Computed values

Formula; Theory; Remark; Result
ligand-exchange pathway from SiBr₄ + Si₂H₆ to SiHBr₃ + SiH₃SiH₂Br in the gas phase; r²SCAN-D4//ωB97X-D3(BJ); not checked against measurements; ΔH_rxn at 298 K -4.5 kJ/mol
the gas-phase reaction Al(CH2CHCH2)(CH3)2 → Al(CH3) + CH3CH2CHCH2; RPBE//PBE0-D3(BJ); not checked against measurements; enthalpy of reaction at 298 K 142.4 kJ/mol
the gas-phase reaction MoO2I2 + NH3 → MoO2I(NH2) + HI; PBE0-D3(BJ); not checked against measurements; "enthalpy of reaction at 298 K 48.6 kJ/mol; reaction entropy ΔSr (298 K, 1 bar) 3 J/(mol K)"
homogeneous gas-phase protolytic reaction between BBr₃ and N₂H₄ producing BBr₂NHNH₂ and HBr; r²SCAN-D4//ωB97X-D3(BJ); -; ΔH_rxn at 298 K -77.4 kJ/mol
gas-phase reaction SiF4 + NH3 → SiF3(NH2) + HF; ωB97M(2)//PBE0-D3(BJ); -; enthalpy of reaction at 298 K 64.9 kJ/mol
gas-phase reaction ZrCp2Cl2 → ZrCp2Cl + Cl; ωB97M-V//PBE0-D3(BJ); not checked against measurements; enthalpy of reaction at 298 K 425.7 kJ/mol
gas-phase reaction AlCl2(OiPr) → AlCl2(OH) + propene; r²SCAN-D4//PBE0-D3(BJ); not checked against measurements; enthalpy of reaction at 298 K 62.4 kJ/mol
gas-phase reaction Bi(OEt)3 → Bi(OH)(OEt)2 + C2H4; CCSD(T)//PBE0-D3(BJ); not checked against measurements; enthalpy of reaction at 298 K 51.8 kJ/mol